DFT results

1. a-InGaZnO₄ at a low density of 5.53 g/cm³, O atom (bonded to 3 In and 1 Ga; to 2 In and 2 Ga without the defect; 3.97 Å from the defect) at interstitial H (charge +1; as a hydroxyl; nearest metals In at 2.6 Å, In at 2.7 Å, Zn at 2.8 Å, Zn at 3.0 Å and In at 3.1 Å): LAK on r2SCAN geometries (remark: such values missed their lab check; a learned potential made the glass) quadrupole coupling C_Q of ¹⁷O 2.54 MHz
2. a-InGaZnO (In:Ga:Zn = 1:1:2), O atom (bonded to 1 In, 1 Ga and 2 Zn; 3.61 Å from the defect) at interstitial H (charge -1; as a hydroxyl; nearest metals Zn at 2.6 Å, Zn at 2.6 Å, Ga at 2.6 Å, Ga at 2.6 Å and In at 2.9 Å): r2SCAN (remark: such values missed their lab check; a learned potential made the glass; metals trap two of the electrons, and in HSE06 such forms are almost never as stable as charge +1; includes a lasting rearrangement of the glass) quadrupole coupling C_Q of ¹⁷O 4.01 MHz, field-gradient asymmetry η 0.48
3. amorphous Ga-Zn mixed oxide with a molar Ga-to-Zn ratio of 1:2, O atom (bonded to 4 Zn; 3.19 Å from the defect) at an O vacancy (charge 0; the missing O was bonded to 4 Zn; nearest metals Zn at 1.5 Å, Zn at 1.5 Å, Zn at 1.8 Å, Ga at 2.9 Å and Zn at 3.0 Å): r2SCAN (remark: such values missed their lab check; a learned potential made the glass) quadrupole coupling C_Q of ¹⁷O -1.90 MHz, field-gradient asymmetry η 0.56
4. amorphous In-Ga-Zn oxide (In:Ga:Zn = 4:1:1), O atom (bonded to 3 In and 1 Zn; 3.28 Å from the defect) at an O vacancy holding one H (charge +1; as H on metal; the missing O was bonded to 2 In, 1 Ga and 1 Zn; nearest metals In at 2.1 Å, Ga at 2.1 Å, In at 2.2 Å, Zn at 2.4 Å and Zn at 3.4 Å): HSE06 on r2SCAN geometries (remark: such values missed their lab check; a learned potential made the glass) quadrupole coupling C_Q of ¹⁷O 2.18 MHz
5. amorphous In-Ga-Zn oxide (In:Ga:Zn = 4:2:3), O atom (bonded to 2 In and 2 Ga; 3.32 Å from the defect) at interstitial H (charge -1; as H on metal; nearest metals In at 1.8 Å, In at 2.2 Å, Zn at 2.4 Å, In at 2.5 Å and In at 3.1 Å): LAK on r2SCAN geometries (remark: such values missed their lab check; a learned potential made the glass; usually not the lowest form at this charge) quadrupole coupling C_Q of ¹⁷O -2.03 MHz
6. amorphous In-Ga oxide (In:Ga = 1:2), O atom (bonded to 2 In and 1 Ga at 1.86 to 2.19 Å), defect-free, quenched sample 1: r2SCAN (remark: such values missed their lab check; a learned potential made the glass) quadrupole coupling C_Q of ¹⁷O 4.16 MHz, field-gradient asymmetry η 0.43
7. a-InGaZnO (In:Ga:Zn = 3:1:2), O atom (bonded to 2 In, 1 Ga and 1 Zn at 1.92 to 2.37 Å), defect-free, quenched sample 5: r2SCAN (remark: such values missed their lab check; a learned potential made the glass) quadrupole coupling C_Q of ¹⁷O 2.36 MHz, field-gradient asymmetry η 0.36
8. a-InGaZnO (In:Ga:Zn = 2:2:1), O atom (bonded to 2 In, 1 Ga and 1 Zn at 1.90 to 2.36 Å), defect-free, quenched sample 3: r2SCAN with semicore states (remark: such values missed their lab check; a learned potential made the glass) quadrupole coupling C_Q of ¹⁷O -1.64 MHz
9. amorphous Ga2O3, O atom (bonded to 3 Ga at 1.82 to 2.28 Å), defect-free, quenched sample 3: r2SCAN with semicore states (remark: such values missed their lab check; a learned potential made the glass) quadrupole coupling C_Q of ¹⁷O 4.95 MHz
10. amorphous In-Ga-Zn oxide (In:Ga:Zn = 2:1:2), O atom (bonded to 1 In and 3 Zn; 3.47 Å from the defect) at interstitial H (charge -1; as a hydroxyl; nearest metals Zn at 2.5 Å, In at 2.6 Å, Ga at 2.6 Å, Zn at 2.6 Å and Zn at 2.7 Å): LAK on r2SCAN geometries (remark: such values missed their lab check; a learned potential made the glass; it may ionize in a larger cell; metals trap two of the electrons, and in HSE06 such forms are almost never as stable as charge +1) quadrupole coupling C_Q of ¹⁷O -2.41 MHz
11. amorphous In-Ga-Zn oxide (In:Ga:Zn = 1:2:1), O atom (bonded to 1 In, 1 Ga and 1 Zn; 3.66 Å from the defect) at interstitial H (charge +1; as a hydroxyl; nearest metals Zn at 2.4 Å, Ga at 2.4 Å, In at 2.4 Å, Ga at 2.8 Å and In at 2.8 Å): LAK on r2SCAN geometries (remark: such values missed their lab check; a learned potential made the glass) quadrupole coupling C_Q of ¹⁷O 3.65 MHz
12. a-InGaZnO (In:Ga:Zn = 2:1:3), O atom (bonded to 1 In, 1 Ga and 1 Zn; 2.83 Å from the defect) at an O vacancy (charge +2; the missing O was bonded to 2 In, 1 Ga and 1 Zn; nearest metals In at 2.4 Å, In at 2.5 Å, Zn at 2.6 Å, Ga at 2.8 Å and Zn at 2.9 Å): LAK on r2SCAN geometries (remark: such values missed their lab check; a learned potential made the glass) quadrupole coupling C_Q of ¹⁷O 4.63 MHz
13. amorphous In-Zn mixed oxide with a molar In-to-Zn ratio of 5:1, O atom (bonded to 3 In and 1 Zn at 2.05 to 2.30 Å), defect-free, quenched sample 1: r2SCAN (remark: such values missed their lab check; a learned potential made the glass) quadrupole coupling C_Q of ¹⁷O 2.91 MHz, field-gradient asymmetry η 0.45
14. glassy In₂O₃, O atom (bonded to 4 In; 3.60 Å from the defect) at interstitial H (charge +1; as a hydroxyl; nearest metals In at 2.5 Å, In at 2.5 Å, In at 2.7 Å, In at 2.8 Å and In at 2.9 Å): r2SCAN (remark: such values missed their lab check; a learned potential made the glass) quadrupole coupling C_Q of ¹⁷O 2.01 MHz, field-gradient asymmetry η 0.35
15. amorphous In-Ga mixed oxide with a molar In-to-Ga ratio of 1:1, O atom (bonded to 1 In and 2 Ga at 1.85 to 2.09 Å), defect-free, quenched sample 3: r2SCAN (remark: such values missed their lab check; a learned potential made the glass) quadrupole coupling C_Q of ¹⁷O 6.08 MHz, field-gradient asymmetry η 0.53
16. amorphous In-Zn mixed oxide with a molar In-to-Zn ratio of 1:1, O atom (bonded to 3 Zn; to 1 In and 3 Zn without the defect; 3.11 Å from the defect) at interstitial H (charge -1; as a hydroxyl; nearest metals Zn at 2.7 Å, In at 2.7 Å, In at 2.8 Å, Zn at 2.8 Å and In at 3.0 Å): r2SCAN (remark: such values missed their lab check; a learned potential made the glass; it may ionize in a larger cell; metals trap two of the electrons, and in HSE06 such forms are almost never as stable as charge +1; includes a lasting rearrangement of the glass) quadrupole coupling C_Q of ¹⁷O 3.37 MHz, field-gradient asymmetry η 0.78